## LiSrP (space group P-6m2), La substituting for Sr, 1 in 8
HSE results
remark: doubtful: it includes the strain energy of another functional's geometry
energy of substitution: -0.23 eV

## trigonal HgCd7S6Te2 (space group P3m1), Cl substituting for S (Cl_S) (site 1 of 6), site fraction 1/18
rev-vdW-DF2 results
remark: doubtful: it includes the strain energy of another functional's geometry
energy of substitution: 0.23 eV

## δ-Al3Pd2, Li substituting for Al (Li_Al) (11-fold site), site fraction 1/18
MACE-MPA-0 (machine-learned potential) results
energy of substitution: 0.54 eV

## rhombohedral ZnPtSrBa (space group R3m), Ca substituting for Sr (Ca_Sr), site fraction 1/7
r²SCAN results
energy of substitution: 0.03 eV